Computed values

Task: estimate the the Bethe-Salpeter equation (on r2SCAN's bands, from G0W0's gap) result for rhombohedral B2CaO6Zr (R-3c, rhombohedral) (gap: G0W0).
Answer: computed optical gap (first bright exciton, based on the G₀W₀ band gap) 6.19 eV

Q: What does the Bethe-Salpeter equation (on r2SCAN's bands, from G0W0's gap) give for β-Li3TaO4 (C2/c)?
A: The computed optical gap (first bright exciton, based on the G₀W₀ band gap) is 5.94 eV.

Task: estimate the the Bethe-Salpeter equation (on r2SCAN's bands, from G0W0's gap) result for monoclinic Na2O3Ti (C2/c, monoclinic).
Answer: computed optical gap (first bright exciton, based on the G₀W₀ band gap) 4.40 eV

Q: What does the Bethe-Salpeter equation (on r2SCAN's bands, from G0W0's gap) give for hexagonal Ba3Nb2O9Sr (P63/m, hexagonal) (gap: G0W0)?
A: The computed optical gap (first bright exciton, based on the G₀W₀ band gap) is 4.93 eV.